With r2SCAN+rVV10 on r2SCAN geometries, we obtain for an added Ru atom in a-TeO2 (charge 0, mean over cells' lowest sites) (remark: not checked against measurements; a learned potential made the glass) a heat of solution relative to bulk Ru of 1.20 eV and a solution energy relative to a free Ru atom of -5.48 eV.

With PBEsol on r2SCAN geometries, we obtain for the Cd_C defect in hexagonal AlTa2C [P6_3/mmc, no. 194] (remark: not checked against measurements) a dissolution energy of Cd with bulk Cd and diamond as reference states of 9.21 eV.

With HSE06 on r2SCAN geometries, we obtain for an added Pt atom in a-Si3N4 (charge +2, Fermi level at mid-gap, mean over cells' lowest sites) (remark: not checked against measurements; a learned potential made the glass; the guest binds to a flaw of the glass in some cells) a solution energy relative to a free Pt atom of -2.02 eV.

With PBEsol on r2SCAN geometries, we obtain for K on Ti's site in Ti2CN [I41/amd] (an ordered alloy) (remark: not checked against measurements) a defect formation energy of dissolved K, chemical potentials fixed by bulk K and bulk Ti of 9.05 eV.

With r2SCAN+rVV10 on r2SCAN geometries, we obtain for an added Rh atom in a-Ta2O5 (charge +3, Fermi level at mid-gap, mean over cells' lowest sites) (remark: not checked against measurements; a learned potential made the glass) a heat of solution relative to bulk Rh of 1.28 eV and a solution energy relative to a free Rh atom of -4.50 eV.

Calculations on one triplet O2 molecule in vitreous GeS2 (at one cell's lowest site, centred 3.1 Å from the nearest atom of the undisturbed glass, closest contact O to S 3.09 Å) with PBE0-D3(BJ) on r2SCAN+rVV10 geometries (remark: not checked against measurements; a learned potential made the glass; the search can miss sites where the gas takes an electron or reacts) yield an E(host + dissolved gas) − E(host) − E(free gas) of -0.10 eV.

Calculations on the Cl_i defect in tetragonal Al3Nb [I4/mmm, no. 139] (most stable site, Cl next to 5 Al and 1 Nb, Cl taken from HCl with release of H2) with r2SCAN (remark: not checked against measurements) yield an E_sol (no ZPE) of 6.16 eV and a solution energy E_sol including zero-point energy of 6.17 eV.

Calculations on interstitial Cd in TaSi2 [P6222] with PBEsol on r2SCAN geometries (remark: not checked against measurements; it pushes an atom of Si off its site) yield a heat of solution of Cd from bulk cadmium of 6.13 eV.

With PBE0-D3(BJ) on r2SCAN+rVV10 geometries, we obtain for one He atom in vitreous GeSe (at one cell's lowest site, centred 3.37 Å from the nearest atom of the undisturbed glass, closest contact He to Se 3.42 Å) (remark: not checked against measurements; a learned potential made the glass) an E(host + dissolved gas) − E(host) − E(free gas) of -0.03 eV.

With r2SCAN, we obtain for the Au_Al defect in cubic AlOs [Pm-3m, no. 221] (remark: not checked against measurements) a defect formation energy of dissolved Au, chemical potentials fixed by bulk Au and bulk Al of 3.11 eV.

With DD-PBE0 on r2SCAN geometries, we obtain for an added Ir atom in a-AlN (charge -1, Fermi level at mid-gap, mean over cells' lowest sites) (remark: not checked against measurements; a learned potential made the glass) a solution energy relative to a free Ir atom of -4.14 eV.

Calculations on Co on Al's site in PtAl2 [Fm-3m] (rich limits set by the pure elements or spontaneous vacancies, ignoring other compounds) with PBEsol on r2SCAN geometries (remark: not checked against measurements) yield a dissolution energy of Co from bulk Co (Pt-rich) of 0.55 eV and a dissolution energy of Co from bulk Co (Al-rich) of 1.85 eV.